Simulation summary

We ran PBE on tetragonal BaIn4Si3 (P4/mmm) and found that its near-Fermi-level density of states (DOS, window half-width ≈ 0.2 eV) is 0.469 states/eV per atom.
When orthorhombic Cr3B4 (Immm) is calculated with r²SCAN+rVV10, the near-Fermi-level density of states (DOS, window half-width ≈ 0.2 eV) is 0.609 states/eV per atom.
We ran PBE on monoclinic Pt2Ni2GeSi3 (Pm) (biaxial ε_∥ = -0.8%, (010) plane) and found that its near-Fermi-level density of states (DOS, window half-width ≈ 0.2 eV) is 0.269 states/eV per atom.
When orthorhombic CdTiH3F3 (Pmmm) (under uniaxial strain of +1.2% in the [010] direction) is calculated with revPBE, the near-Fermi-level density of states (DOS, window half-width ≈ 0.2 eV) is 0.127 states/eV per atom, the electron spin polarization in an energy window around E_F is 73.41 % and the largest single-site spin moment (m_max) is 0.376 μB.